Calculated properties

crystal & symmetry & system & theory & remark & result \\
\hline
InGaZnO4 & P2/m & vacancy of Zn next to interstitial H, with its cations ordered, net spin 1 μB at charge +2 and 0 μB at charge +1 & HISS + one-dimensional multiphonon theory with HSE06 coupling & the carrier changes its orbital on the way; other routes probably dominate; depends on where the coupling is taken; such values missed their lab check badly, and real capture can be far faster & direct multiphonon capture cross-section at 300 K (electron capture at charge +2) 1.5e-21 cm² \\
amorphous SiO$_2$ network & - & one CO2 molecule, at one cell's limiting aperture, a ring window of 9 Si and 9 O atoms, centered 2.19 Å from the closest atom of the undeformed glass, nearest contact C–O 2.53 Å & rev-vdW-DF2 on r2SCAN+rVV10 geometries & not checked against measurements; a learned potential made the glass & barrier to permeation (highest point of the easiest path through the glass, relative to the free gas) 0.91 eV; barrier to diffusion (highest point of the easiest path through the glass, relative to the lowest site) 1.39 eV \\